DFT results

bismuth magnesium titanate (Bi2MgTiO6) in R3, #146 by r2SCAN with the gap of HSE06, with independent particles => highest principal refractive index at 450 nm 2.52
Li3Ba2NbN4 in C2/c, #15, gap: HSE06, wavelength: 450, height: 90 by r2SCAN with the gap of HSE06, with independent particles => highest principal refractive index at 450 nm 2.63
NaBaTiNbO6 in R3m, #160 by r2SCAN with the gap of HSE06, with independent particles => highest principal refractive index at 450 nm 2.32
Li3BaSrNbN4 in Cc, #9 by r2SCAN with the gap of HSE06, with independent particles => highest principal refractive index at 450 nm 2.55